- Ti3Ni (space group Cmcm): r2SCAN meta-GGA lattice constant a 6.505 Å, lattice constant b 9.270 Å, lattice constant c 4.047 Å, density 5.506 g/cm³, mean distance to the nearest neighbour 2.568 Å, shortest distance between two atoms 2.504 Å
- NbPd₂Al (space group P4/mmm, tetragonal), Hg_{Al} defect, 1 in 8: r2SCAN+SOC substitution energy 2.02 eV
- TiNbAl₄ (space group Pm, monoclinic): r2SCAN meta-GGA volume 15.8 Å³ per atom
- CaMg₆Cu₆ (space group C2/m, monoclinic), Vac_{Mg}[0] defect (site 3 of 3), 26-atom cell, from the pure elements: DFT-LDA (remark: doubtful: it includes the strain energy of another functional's geometry) formation energy 1.63 eV
- FePt2 (space group I41/amd), (001) surface, 5.7 Å film: r2SCAN meta-GGA work function 5.23 eV
- Au₂Ag₃(0001) slab (space group R3̄m, rhombohedral), 11.8 Å film: SCAN+rVV10 (remark: doubtful: it includes the strain energy of another functional's geometry) surface energy 1.31 J/m²
- Co3Sn7 (space group Im-3m): HSE12 density of states within about 0.4 eV of the Fermi level 0.253 states/eV per atom
- TiTa₅Al₂C₄ (space group P3̄m1, trigonal), Si_{C} defect (next to 3 Ta and 3 Ti), 25% Si: HSE06 hybrid DFT density of states within about 0.4 eV of the Fermi level 0.267 states/eV per atom
- VCrFe₄Pt₁₈ (space group I4/mmm, tetragonal): PET-OMat-S (machine-learned potential) (remark: not the ground state) shear modulus (Hill average) 82.88 GPa, Young's modulus (Hill average) 218.6 GPa, highest zone-centre vibration of the computed cell 207.3 cm⁻¹, energy of mixing from VFe2Pt9 and CrFe2Pt9 in the P4/mmm structure -1.109 meV/atom, Poisson's ratio (Hill average) 0.319, longitudinal speed of sound in a polycrystal 4.181 km/s
- IrCuZn₆ (space group Pmm2, orthorhombic): r2SCAN meta-GGA lattice constant a 4.267 Å, lattice constant b 5.296 Å, lattice constant c 4.760 Å
- Y₂SiSe (space group R3̄m, rhombohedral): mBEEF calculated band gap 0.00 eV
- NaTi₇Al₄N₄ (space group Aem2, orthorhombic), far pair: r2SCAN-L density of states within about 0.4 eV of the Fermi level 0.413 states/eV per atom
- PbFCl-type HoSF(100) slab, 3.7 Å film: r2SCAN meta-GGA net magnetic moment 1.33 μB per atom
- alpha-Mg₂C₃(001) slab, 3.7 Å film: r2SCAN meta-GGA ionization potential 3.97 eV
- ScGa₄AlN₆ (space group P3m1, trigonal), Vac_{N}[0] defect (site 4 of 6), 36-atom cell, from the pure elements: DFT-LDA (remark: doubtful: it includes the strain energy of another functional's geometry) formation energy 4.02 eV
- BaSr₂Ag₆ (space group P6/mmm, hexagonal), Agᵢ[0] defect, 27-atom cell, from the pure elements: PET-MAD-S 1.6 (machine-learned potential) formation energy 0.70 eV